Calculated properties

r2SCAN predicts that neutral Si on the Co site (Si_Co) in CoAlSi in #11 (simulation box of 36 atoms) has an avg. 1NN radial relaxation around the defect (+ outward, − inward) of 0.080 Å and a maximum displacement of a host atom from its unrelaxed position of 0.251 Å. PBEsol predicts that a neutral Co vacancy (site 3 of 3) in TiWCo4 in P-6m2 (36-atom cell) has an avg. 1NN radial relaxation around the defect (+ outward, − inward) of -0.121 Å and a maximum displacement of a host atom from its unrelaxed position of 0.192 Å. r2SCAN predicts that a neutral Cu vacancy in Ag2CuAl2 in R3m (35-atom cell) has an avg. 1NN radial relaxation around the defect (+ outward, − inward) of 0.011 Å and a maximum displacement of a host atom from its unrelaxed position of 0.111 Å. r2SCAN predicts that the neutral O vacancy (V_O) (next to 2 Ga and 4 Mg) in Mg6CuGaO8 in #123 (simulation box of 32 atoms) has an avg. 1NN radial relaxation around the defect (+ outward, − inward) of -0.022 Å and a maximum displacement of a host atom from its unrelaxed position of 0.472 Å. r2SCAN gives neutral P on the As site (P_As) in ordered InP0.75As0.25 in #156 (simulation box of 32 atoms) an avg. 1NN radial relaxation around the defect (+ outward, − inward) of -0.053 Å and a maximum displacement of a host atom from its unrelaxed position of 0.070 Å. r2SCAN gives a neutral Au vacancy (11-fold site) in Au7Cu2 in P-62m (27-atom cell) an avg. 1NN radial relaxation around the defect (+ outward, − inward) of -0.065 Å and a maximum displacement of a host atom from its unrelaxed position of 0.076 Å. r2SCAN gives the neutral Si vacancy (V_Si) in Sc6PdSi2 in #157 (simulation box of 27 atoms) an avg. 1NN radial relaxation around the defect (+ outward, − inward) of 0.042 Å and a maximum displacement of a host atom from its unrelaxed position of 0.384 Å. r2SCAN predicts that the neutral Tl vacancy (V_Tl) in BaTl2Cr2O8 in #166 (simulation box of 26 atoms) has an avg. 1NN radial relaxation around the defect (+ outward, − inward) of -0.080 Å and a maximum displacement of a host atom from its unrelaxed position of 0.321 Å. r2SCAN predicts that a neutral Bi-on-In antisite (next to 4 Ag, 3 Bi and 8 In) in Ag2In3Bi in Fmm2 (36-atom cell) has an avg. 1NN radial relaxation around the defect (+ outward, − inward) of 0.026 Å and a maximum displacement of a host atom from its unrelaxed position of 0.151 Å. r2SCAN gives the neutral Mg vacancy (V_Mg) (site 2 of 4) in Mg6ZnGa in #38 (simulation box of 32 atoms) an avg. 1NN radial relaxation around the defect (+ outward, − inward) of -0.057 Å and a maximum displacement of a host atom from its unrelaxed position of 0.213 Å. r2SCAN predicts that a neutral Sb-on-In antisite (site 5 of 6) in In6P4AsSb in P3m1 (36-atom cell) has an avg. 1NN radial relaxation around the defect (+ outward, − inward) of 0.137 Å and a maximum displacement of a host atom from its unrelaxed position of 0.178 Å. r2SCAN gives the neutral Co vacancy (V_Co) in AgCo2GaF8 in #65 (simulation box of 24 atoms) (remark: not the ground state) an avg. 1NN radial relaxation around the defect (+ outward, − inward) of 0.241 Å and a maximum displacement of a host atom from its unrelaxed position of 0.434 Å. r2SCAN gives the neutral Pd vacancy (Vac_Pd) in VPdS2 in #187 (simulation box of 36 atoms) an avg. 1NN radial relaxation around the defect (+ outward, − inward) of -0.061 Å and a maximum displacement of a host atom from its unrelaxed position of 0.133 Å. r2SCAN gives the neutral Sc vacancy (V_Sc) (14-fold site) in Sc5Sn2Sb in #140 (simulation box of 32 atoms) an avg. 1NN radial relaxation around the defect (+ outward, − inward) of -0.028 Å and a maximum displacement of a host atom from its unrelaxed position of 0.095 Å. r2SCAN predicts that a neutral Pb-on-S antisite (site 1 of 2) in Pb8S4SeTe3 in P-1 (32-atom cell) has an avg. 1NN radial relaxation around the defect (+ outward, − inward) of 0.135 Å and a maximum displacement of a host atom from its unrelaxed position of 0.261 Å. r2SCAN gives a neutral Li-on-S antisite in Li2SO4 in Cmcm (42-atom cell) an avg. 1NN radial relaxation around the defect (+ outward, − inward) of -0.089 Å and a maximum displacement of a host atom from its unrelaxed position of 1.105 Å.